Calculated properties

crystal & symmetry & system & theory & density of electronic states g(E) within roughly 0.4 eV on either side of the Fermi level [states/eV per atom] \\
\hline
HfZrGe2 & Pmc21 & As substituting for Ge (next to 2 Ge, 4 Hf and 3 Zr), 1 in 16 & HSE12s & 0.269 \\